Calculated properties

Within M11-L, Sc2VAsO8 (space group I-4m2) is found to have an optical transition energy (median) of 7.489 eV.
Cu₂I₄BrCl (space group Pm, #6) was studied in DFT-PBEsol, where its bulk modulus equals 18 GPa.
Within DFT-HSE06, the (11-20) BaMgAuZn surface (space group R3m, #160) (d_slab = 4.7 Å) is found to have a calculated E_gap of 0.00 eV.
Within DFT-HSE06, the (110) Pd₂InAl surface (space group P4/mmm, #123) (d_slab = 8.6 Å) (remark: doubtful: it includes the strain energy of another functional's geometry) is found to have a surface energy γ of 1.12 J/m2.
A neutral Te antisite on the Se site (site 2 of 2) in PtSeTe (space group C2/m, #12) (supercell of 36 atoms) was studied in HSE06+D3(BJ), where its density of electronic states g(E) within roughly 0.4 eV on either side of the Fermi level equals 0.242 states/eV per atom.
the (100) Pt₄Pd₃Sb surface (space group I4/mmm, #139) (d_slab = 6.0 Å) was studied in DFT-PBEsol, where its density of electronic states g(E) within roughly 0.2 eV on either side of the Fermi level equals 1.104 states/eV per atom.
Within DFT-r2SCAN, a neutral Mg antisite on the Mn site in Li₂MgMnF₆ (space group R3, #146) (40-atom host supercell, chemical potentials taken from the elemental phases) is found to have a ΔE_f of -2.75 eV.
Within DFT-PBEsol, the (110) KCuH₂ surface (space group C2/m, #12) (d_slab = 4.2 Å) is found to have an electron affinity χ of 1.91 eV.